Simulation summary

Q: What does r²SCAN+rVV10//rev-vdW-DF2 give for SiH<sub>4</sub>* → SiH<sub>3</sub>* + H* on Si-terminated C54-TiSi<sub>2</sub>(111) with preadsorbed N(CH<sub>3</sub>)<sub>2</sub> at 3.7 nm⁻² (slab cell with a surface area of 1.36 nm²) (remark: the same calculation in rev-vdW-DF2 missed its lab check on clean surfaces' barriers; the barrier may be far too high, as the top wasn't joined to the reactant; no saddle, as the path falls straight to the products)?
A: The highest energy on the proposed pathway, referenced to products adsorbed on separate slabs is 0.80 eV and the E<sub>max</sub>(proposed path) − E(gas-phase reactant) is 0.17 eV.

Task: estimate the rev-vdW-DF2 result for the decomposition of surface-bound O<sub>3</sub> to surface-bound O<sub>2</sub> and O on Rh(111) with 4.0 coadsorbed Cl atoms per nm² (slab cell with a surface area of 1.01 nm²) (remark: this method missed its lab check on clean surfaces' barriers; a stray imaginary mode, so a lower structure may lie near; no saddle was found on the path).
Answer: highest energy on the proposed pathway, referenced to products adsorbed on separate slabs 2.38 eV and E<sub>max</sub>(proposed path) − E(gas-phase reactant) -2.36 eV

Task: estimate the rev-vdW-DF2 result for the reaction O3* → O2* + O* on Ru(0001) precovered with 5.9 O per nm² (1.02 nm² cell) (remark: this method missed its lab check on clean surfaces' barriers; no saddle, as the path falls straight to the products; a reactant or product has no intact minimum).
Answer: highest energy on the proposed pathway, referenced to products adsorbed on separate slabs 2.50 eV and E<sub>max</sub>(proposed path) − E(gas-phase reactant) -3.15 eV